{"formula": "monoclinic InGaAl2Sb4", "sg": "No. 8", "xc": "PET-OMat-S (machine-learned potential)", "remark": "without LO-TO splitting", "ω_max(Γ) [cm-1]": 299}
{"formula": "antifluorite sodium sulphide", "case": "+1% biaxial strain in the (001) plane, other dimensions held", "xc": "PBE0@PBE", "computed direct band gap [eV]": 4.002}
{"formula": "monoclinic Ga2B3N3P2", "sg": "No. 8", "case": "on the lattice of Al2B3N3P2", "xc": "PBE", "computed band gap [eV]": 0.96}
{"formula": "trigonal ZrNb2N3", "sg": "No. 164", "xc": "PBE", "ΔHf [eV atom⁻¹]": -1.26}